compound & symmetry & case & theory & remark & Ru-Ge bond length (most elongated bond of this type) under a tensile strain of 0% [Å] & Ru-Ge bond length (most elongated bond of this type) under a tensile strain of 1% [Å] & Ru-Ge bond length (most elongated bond of this type) under a tensile strain of 2.5% [Å] & Ru-Ge bond length (most elongated bond of this type) under a tensile strain of 5% [Å] & Ru-Ge bond length (most elongated bond of this type) under a tensile strain of 7.5% [Å] & Ru-Ge bond length (most elongated bond of this type) under a tensile strain of 8.8% [Å] \\
\hline
ruthenium & P63/mmc & ordered alloy with Ge substituting for 1 of 16 Ru atoms, neutral Ru15Ge supercell, space group P-6m2, uniaxial tension along [0001], all other stress components relaxed & DFT-r2SCAN & run without spin, though a magnetic state lies lower at the highest stress & 2.662 & 2.682 & 2.715 & 2.775 & 2.842 & 2.882 \\